| formula | case | theory | nearest-neighbour Pt–As distance, charge state -2 [Å] | Pt displacement from the ideal lattice site, charge state -2 [Å] |
|---|---|---|---|---|
| luzonite-type AlAs4Ga3 | Pt-on-Ga substitution, atomically ordered alloy | DD-RSH-CAM | 2.42 | 0.00 |